HSE06 on r²SCAN geometries predicts that a Ga atom (bonded to 4 O; 3.07 Å from the defect) at interstitial H (charge +1; as a hydroxyl; nearest metals Ga at 2.4 Å, In at 2.8 Å, Ga at 2.8 Å, In at 3.0 Å and Ga at 3.1 Å) in In-Ga-O in the amorphous phase (In:Ga at. ratio 1:2) (remark: such values missed their lab check; a learned potential made the glass) has a quadrupole coupling C_Q of ⁷¹Ga of -12.0 MHz. HSE06 on r²SCAN geometries predicts that a Ga atom (neighbours O at 1.84, 1.85, 1.90, 1.94 and 2.03 Å; nearest metal Zn at 2.98 Å; 2.53 Å from the defect) at interstitial H (charge +1; as a hydroxyl; nearest metals Zn at 2.4 Å, Ga at 2.5 Å, Ga at 2.5 Å, In at 2.7 Å and In at 2.8 Å) in amorphous indium gallium zinc oxide with an atomic ratio of In:Ga:Zn = 1:4:1 (remark: such values missed their lab check; a learned potential made the glass) has a quadrupole coupling C_Q of ⁷¹Ga of 17.3 MHz and a field-gradient asymmetry η of 0.21. HSE06 on r²SCAN geometries predicts that a Ga atom (bonded to 4 O; 3.63 Å from the defect) at interstitial H (charge -1; as a hydroxyl; nearest metals Ga at 2.4 Å, Ga at 2.4 Å, Ga at 2.6 Å, Ga at 2.9 Å and Ga at 3.0 Å) in Ga-Zn-O in the amorphous phase (Ga:Zn at. ratio 2:1) (remark: such values missed their lab check; a learned potential made the glass; metals trap two of the electrons; includes a lasting rearrangement of the glass) has a quadrupole coupling C_Q of ⁷¹Ga of 15.3 MHz. HSE06 on r²SCAN geometries predicts that a Ga atom (bonded to 4 O; 3.08 Å from the defect) at interstitial H (charge -1; as H on metal; nearest metals Ga at 1.6 Å, Ga at 2.0 Å, Ga at 3.1 Å, Ga at 3.6 Å and Ga at 3.6 Å) in amorphous Ga2O3 (remark: such values missed their lab check; a learned potential made the glass; usually not the lowest form at this charge) has a quadrupole coupling C_Q of ⁷¹Ga of -21.5 MHz. LAK on r²SCAN geometries predicts that a Ga atom (bonded to 5 O at 1.82 to 2.12 Å) in In-Ga-O in the amorphous phase (In:Ga at. ratio 3:1) (pristine, quenched model 7) (remark: such values missed their lab check; a learned potential made the glass) has a quadrupole coupling C_Q of ⁷¹Ga of 21.6 MHz. DFT-r2SCAN predicts that a Ga atom (with a share of the trapped electrons; neighbours O at 1.89, 1.91 and 2.03 Å; nearest metal Ga at 2.44 Å; 2.77 Å from the defect) at interstitial H (charge -1; as a hydroxyl; nearest metals Ga at 2.2 Å, In at 2.6 Å, Ga at 2.8 Å, Ga at 2.8 Å and Ga at 3.1 Å) in amorphous In-Ga oxide (In:Ga = 1:5) (remark: such values missed their lab check; a learned potential made the glass; metals trap two of the electrons, and in HSE06 such forms are almost never as stable as charge +1; includes a lasting rearrangement of the glass) has a quadrupole coupling C_Q of ⁷¹Ga of 28.9 MHz and a field-gradient asymmetry η of 0.56. LAK on r²SCAN geometries gives a Ga atom (bonded to 4 O; 3.40 Å from the defect) at an O vacancy with one H 2.9 Å away (charge -1; as H on metal; the missing O was bonded to 3 Ga; the metals nearest to the vacant site are Ga at 1.6 Å, Ga at 1.6 Å, Ga at 2.1 Å, Ga at 3.4 Å and Ga at 3.4 Å) in Ga-Zn-O in the amorphous phase (Ga:Zn at. ratio 5:1) (remark: such values missed their lab check; a learned potential made the glass; metals trap two of the electrons) a quadrupole coupling C_Q of ⁷¹Ga of 15.3 MHz. HSE06 on r²SCAN geometries gives a Ga atom (bonded to 5 O; 3.95 Å from the defect) (the higher in coupling of 2 such) at an O vacancy holding one H (charge +1; as H on metal; the missing O was bonded to 1 In, 1 Ga and 1 Zn; nearest metals In at 1.7 Å, Zn at 2.1 Å, Ga at 2.4 Å, In at 3.2 Å and In at 3.4 Å) in amorphous In-Ga-Zn oxide (In:Ga:Zn = 2:3:1) (remark: such values missed their lab check; a learned potential made the glass; includes a lasting rearrangement of the glass) a quadrupole coupling C_Q of ⁷¹Ga of 17.5 MHz. HSE06 on r²SCAN geometries predicts that a Ga atom (bonded to 4 O; 3.40 Å from the defect) at interstitial H (charge -1; as H on metal; nearest metals In at 1.7 Å, In at 2.7 Å, In at 2.9 Å, In at 3.3 Å and In at 3.4 Å) in amorphous In-Ga oxide (In:Ga = 2:1) (remark: such values missed their lab check; a learned potential made the glass; usually not the lowest form at this charge; includes a lasting rearrangement of the glass) has a quadrupole coupling C_Q of ⁷¹Ga of 16.3 MHz. HSE06 on r²SCAN geometries gives a Ga atom (bonded to 5 O; 3.44 Å from the defect) at an O vacancy holding one H (charge -1; as H on metal; the missing O was bonded to 1 In, 2 Ga and 1 Zn; nearest metals Ga at 1.5 Å, Zn at 1.7 Å, In at 2.4 Å, Ga at 2.5 Å and Ga at 2.9 Å) in amorphous-phase InGaZnO<sub>4</sub> (remark: such values missed their lab check; a learned potential made the glass; it may ionize in a larger cell; metals trap two of the electrons, and in HSE06 such forms are almost never as stable as charge +1; the sign means little, as η is near 1) a quadrupole coupling C_Q of ⁷¹Ga of -15.3 MHz. LAK on r²SCAN geometries predicts that a Ga atom (bonded to 4 O at 1.84 to 1.89 Å) in Ga-Zn-O in the amorphous phase (Ga:Zn at. ratio 1:1) (pristine, quenched model 5) (remark: such values missed their lab check; a learned potential made the glass) has a quadrupole coupling C_Q of ⁷¹Ga of 35.3 MHz. DFT-r2SCAN predicts that a Ga atom (bonded to 4 O; 3.76 Å from the defect) at interstitial H (charge -1; as H on metal; nearest metals Zn at 1.7 Å, In at 1.8 Å, In at 2.6 Å, In at 3.3 Å and Ga at 3.7 Å) in amorphous In-Ga-Zn oxide (In:Ga:Zn = 3:2:1) (remark: such values missed their lab check; a learned potential made the glass; usually not the lowest form at this charge) has a quadrupole coupling C_Q of ⁷¹Ga of 13.3 MHz and a field-gradient asymmetry η of 0.45.